K7SrLu2B15O30 [R32] by r2SCAN shifted to the HSE06 gap => refractive index in the long-wavelength limit 1.54, high-frequency dielectric constant 2.38, real part of the complex refractive index at 589 nm 1.55, birefringence Δn at long wavelengths 0.004, birefringence value (Δn) at λ = 589 nm 0.005, reciprocal dispersive power 73
CaAuGaAl [C2/m] by r2SCAN meta-GGA => average Bader volume of Ca 13.5 Å³, average Bader volume of Au 30.9 Å³, average Bader volume of Ga 19.9 Å³, average Bader volume of Al 14.6 Å³
C18H14Cl2CoN2 [P2/c] by r2SCAN+rVV10 => magnitude of CQ(Co) 44.9 MHz, maximum cobalt nuclear quadrupole resonance (NQR) frequency 8.61 MHz, Vzz(Cl) 9.38 ×10²¹ V/m², Cl-site field-gradient asymmetry parameter 0.10, magnitude of CQ(Cl) 18.5 MHz, maximum chlorine nuclear quadrupole resonance (NQR) frequency 9.28 MHz
Mg5Ni [Pmma] by r2SCAN meta-GGA => ρλ along the worst axis 15.1 ×10⁻¹⁶ Ω m²
RuAuZn2 [P4/mmm] by r2SCAN meta-GGA => modulus of rigidity (G) 76.6 GPa, elastic modulus 201 GPa, Poisson ratio (ν) 0.31, D_calc 12.5 g/cc, hydrostatic bulk modulus 176 GPa, A^U 0.52
BaReO4 [I41/a] by r2SCAN meta-GGA => ⟨q_Bader⟩(Ba) 1.69 e, ⟨q_Bader⟩(Re) 2.66 e, ⟨q_Bader⟩(O) -1.09 e
Y8NiSe3S4 [R-3m] by r2SCAN meta-GGA => Vzz(Se) 3.56 ×10²¹ V/m², Se-site field-gradient asymmetry parameter 0.65
Li(O2)4 [R-3m] by r2SCAN+rVV10 => absorption cross section per unit volume of a small sphere in water from 400 to 700 nm 8.7 μm²/μm³, absorption cross section per unit volume of a small sphere in water from 700 to 1350 nm 18 μm²/μm³
Ba10Al3Ge7 [P63/mcm] by r2SCAN meta-GGA => minimum aluminum–germanium bond distance d_min 2.50 Å, minimum barium–germanium bond distance d_min 3.40 Å, minimum barium–aluminum bond distance d_min 3.59 Å
ordered Hf0.5Zr0.5CuSn2 [P4mm] by r2SCAN meta-GGA => E_f -0.27 eV per atom
HfZr14Nb [Amm2] by r2SCAN meta-GGA => magnitude of CQ(Nb) 31.2 MHz, maximum niobium nuclear quadrupole resonance (NQR) frequency 5.20 MHz
LaCoRu [Imma] by r2SCAN meta-GGA => absorption cross section per unit volume of a small sphere in water from 400 to 700 nm 11 μm²/μm³, absorption cross section per unit volume of a small sphere in water from 700 to 1350 nm 3.4 μm²/μm³
SrPd2Zn4 [P42/mnm] by r2SCAN meta-GGA => absorption cross section per unit volume of a small sphere in water from 400 to 700 nm 21 μm²/μm³, absorption cross section per unit volume of a small sphere in water from 700 to 1350 nm 6.1 μm²/μm³
ZrBrCl2 [Amm2] by r2SCAN+rVV10 => average Bader volume of Zr 13.3 Å³, average Bader volume of Br 35.5 Å³, average Bader volume of Cl 31.4 Å³
KMnThS3 [Cmcm] by r2SCAN+rVV10 => minimum manganese–sulfur bond distance d_min 2.37 Å, minimum thorium–sulfur bond distance d_min 2.81 Å, minimum potassium–sulfur bond distance d_min 3.21 Å
AgZnIrF6 [P-31c] by r2SCAN meta-GGA => per-atom electron population of the occupied Ag(4d) states 9.9, normalized first moment of the occupied Ag 4d projected density of states about the VBM -1.40 eV, per-atom electron population of the occupied Zn(3d) states 10, normalized first moment of the occupied Zn 3d projected density of states about the VBM -5.42 eV, per-atom electron population of the occupied Ir(5d) states 7.0, normalized first moment of the occupied Ir 5d projected density of states about the VBM -1.83 eV